We ran RPBE//rev-vdW-DF2 on the reaction Pt(CH3)2(CO)2* → Pt(CH3)(CO)2* + CH3* on Si-terminated PtSi(011) (axes b < a < c) precovered with 2.5 H per nm² (1.58 nm² cell) (remark: it may split as it lands) and found that its activation energy from the adsorbed reactant is 0.37 eV.